DFT results

r2SCAN molecular dynamics run on clean (100)-oriented tungsten surface, one impact of a neutral 15 eV He atom, normally incident, aimed 1.21 Å from one top-layer W atom and 1.58 Å from another, substrate temperature 0 K, depths relative to the highest substrate atom, negative above it (remark: one trajectory, not a mean) finished: distance from the projectile to its nearest atom (at 0.5 fs) = 3.49 Å, distance from the projectile to its nearest atom (at 2.9 fs) = 2.89 Å, distance from the projectile to its nearest atom (at 5.4 fs) = 2.31 Å, distance from the projectile to its nearest atom (at 7.8 fs) = 1.79 Å, distance from the projectile to its nearest atom (at 10.5 fs) = 1.40 Å, distance from the projectile to its nearest atom (at 14 fs) = 1.36 Å
r2SCAN molecular dynamics run on bare m-HfO2(-111) surface, one impact of a neutral 35 eV Ar atom, incident along the normal, aimed at a point 0.1 Å from the highest Hf atom, on a line that passes 1.69 Å from O at the top and 0.10 Å from Hf 0.9 Å below the top, slab at 0 K, depths below the host's highest atom, negative above it (remark: one trajectory, not a mean) finished: distance from the projectile to its nearest atom (at 32.7 fs) = 1.92 Å, distance from the projectile to its nearest atom (at 40.7 fs) = 2.65 Å, distance from the projectile to its nearest atom (at 48.3 fs) = 3.02 Å, distance from the projectile to its nearest atom (at 55.8 fs) = 3.53 Å
r2SCAN molecular dynamics run on rearranged form of amorphous Si3N4 with F and NH, one impact of a neutral 50 eV Ar atom, incident along the normal, on a line that passes 1.77 Å from H 0.7 Å above the top and 1.30 Å from N at the top, slab at 0 K, depths below the host's highest atom, negative above it (remark: one trajectory, not a mean; a learned potential made the glass) finished: distance from the projectile to its nearest atom (at 25 fs) = 1.52 Å, distance from the projectile to its nearest atom (at 33.1 fs) = 1.96 Å, distance from the projectile to its nearest atom (at 58.3 fs) = 2.00 Å, distance from the projectile to its nearest atom (at 100.8 fs) = 2.27 Å, distance from the projectile to its nearest atom (at 157.3 fs) = 2.73 Å, distance from the projectile to its nearest atom (at 190.2 fs) = 3.42 Å
r2SCAN molecular dynamics run on single-layer MoS2 nanosheet, one impact of a neutral 25 eV Ar atom, normally incident, aimed 1.44 Å from one top-layer S atom and 1.89 Å from another, substrate temperature 0 K, depths relative to the highest substrate atom, negative above it (remark: one trajectory, not a mean) finished: distance from the projectile to its nearest atom (at 77.1 fs) = 2.36 Å, distance from the projectile to its nearest atom (at 155 fs) = 2.49 Å, distance from the projectile to its nearest atom (at 187.5 fs) = 2.54 Å, distance from the projectile to its nearest atom (at 199.2 fs) = 2.89 Å, distance from the projectile to its nearest atom (at 221.5 fs) = 3.79 Å
r2SCAN molecular dynamics run on clean (111)-oriented platinum surface, one impact of a neutral 4 eV Xe atom, incidence angle 45° from the surface normal, impact parameters 1.37 and 0.74 Å to two top-layer Pt atoms, slab at 0 K, depth measured from the topmost host atom, positive inward (remark: one trajectory, not a mean) finished: distance from the projectile to its nearest atom (at 1.3 fs) = 4.46 Å, distance from the projectile to its nearest atom (at 27.2 fs) = 4.05 Å, distance from the projectile to its nearest atom (at 53.7 fs) = 3.71 Å, distance from the projectile to its nearest atom (at 80.2 fs) = 3.30 Å, distance from the projectile to its nearest atom (at 107.3 fs) = 2.73 Å, distance from the projectile to its nearest atom (at 136.3 fs) = 2.29 Å
r2SCAN molecular dynamics run on Si(100)-(2×1), with one Cl on each dimer atom, one impact of a neutral 35 eV Ar atom, incident along the normal, on a line that passes 1.91 Å from Si 1.2 Å below the top and 0.14 Å from Si 2.5 Å below the top, slab at 0 K, depths below the host's highest atom, negative above it (remark: one trajectory, not a mean) finished: distance from the projectile to its nearest atom (at 31.4 fs) = 2.71 Å, distance from the projectile to its nearest atom (at 36.5 fs) = 2.33 Å, distance from the projectile to its nearest atom (at 48.7 fs) = 1.49 Å, distance from the projectile to its nearest atom (at 89.1 fs) = 2.86 Å, distance from the projectile to its nearest atom (at 254.7 fs) = 2.47 Å, distance from the projectile to its nearest atom (at 380.7 fs) = 3.01 Å
r2SCAN molecular dynamics run on graphite (0001) substrate, one impact of a neutral 5 eV Ar atom, incidence angle 60° from the surface normal, impact parameters 1.62 and 0.99 Å to two top-layer C atoms, slab at 0 K, depth measured from the topmost host atom, positive inward (remark: one trajectory, not a mean) finished: distance from the projectile to its nearest atom (at 1.3 fs) = 3.49 Å, distance from the projectile to its nearest atom (at 15.6 fs) = 3.14 Å, distance from the projectile to its nearest atom (at 28.6 fs) = 2.95 Å, distance from the projectile to its nearest atom (at 41.6 fs) = 2.69 Å, distance from the projectile to its nearest atom (at 57.2 fs) = 2.45 Å, distance from the projectile to its nearest atom (at 72.8 fs) = 2.63 Å
r2SCAN molecular dynamics run on rearranged form of amorphous SiO2 with F, one impact of a neutral 15 eV Ar atom, incident along the normal, aimed at a point 0.1 Å from the highest Si atom, on a line that passes 0.89 Å from F 0.8 Å above the top and 0.10 Å from Si 0.4 Å below the top, slab at 0 K, depths below the host's highest atom, negative above it (remark: one trajectory, not a mean; a learned potential made the glass) finished: distance from the projectile to its nearest atom (at 1.3 fs) = 3.26 Å, distance from the projectile to its nearest atom (at 8.9 fs) = 2.64 Å, distance from the projectile to its nearest atom (at 16.7 fs) = 2.07 Å, distance from the projectile to its nearest atom (at 25.5 fs) = 1.80 Å, distance from the projectile to its nearest atom (at 39.3 fs) = 2.06 Å, distance from the projectile to its nearest atom (at 65.9 fs) = 2.42 Å
r2SCAN molecular dynamics run on clean (110)-oriented molybdenum surface, one impact of a neutral 5 eV H atom, normally incident, aimed 0.87 Å from a top-layer Mo atom and 0.84 Å from one 2.1 Å deep, substrate temperature 0 K, depths relative to the highest substrate atom, negative above it (remark: one trajectory, not a mean; leaves out the loss to the electrons, which may be larger) finished: distance from the projectile to its nearest atom (at 0.3 fs) = 2.85 Å, distance from the projectile to its nearest atom (at 2.1 fs) = 2.25 Å, distance from the projectile to its nearest atom (at 3.8 fs) = 1.68 Å, distance from the projectile to its nearest atom (at 5.6 fs) = 1.24 Å, distance from the projectile to its nearest atom (at 5.9 fs) = 1.22 Å, distance from the projectile to its nearest atom (at 7.7 fs) = 1.50 Å
r2SCAN molecular dynamics run on clean (111)-oriented copper surface, one impact of a neutral 5 eV H atom, normally incident, aimed 0.71 Å from one top-layer Cu atom and 1.90 Å from another, substrate temperature 0 K, depths relative to the highest substrate atom, negative above it (remark: one trajectory, not a mean; leaves out the loss to the electrons, which may be larger) finished: distance from the projectile to its nearest atom (at 0.3 fs) = 2.85 Å, distance from the projectile to its nearest atom (at 2.2 fs) = 2.24 Å, distance from the projectile to its nearest atom (at 4 fs) = 1.65 Å, distance from the projectile to its nearest atom (at 5.8 fs) = 1.12 Å, distance from the projectile to its nearest atom (at 6.7 fs) = 1.01 Å, distance from the projectile to its nearest atom (at 8 fs) = 1.22 Å